Computed values

TiCeLaO5 [P21/m, monoclinic] by r2SCAN => volumetric mass density 5.56 g/cm3, E_hull (compound itself excluded from the hull) 24 meV atom⁻¹, atomization energy per atom 6.99 eV atom⁻¹
Hg2Cu3Pt4(010) [Cmmm, orthorhombic] by r2SCAN => surface formation energy 0.6 J/m²
CrSc6O12 [R-3, rhombohedral] by r2SCAN => volumetric mass density 4.10 g/cm3, E_hull (compound itself excluded from the hull) 89 meV atom⁻¹, atomization energy per atom 6.58 eV atom⁻¹
ordered RhCd0.125Zn0.875Sb(101) [Immm, orthorhombic] by r2SCAN (remark: on the Rh side of (101), next to Rh) => r2SCAN H2* dissociation barrier 0.13 eV, E_ads(dissociated H2, adjacent fragments, r2SCAN) -0.40 eV, E_TS(H2 dissociation, r²SCAN) -0.39 eV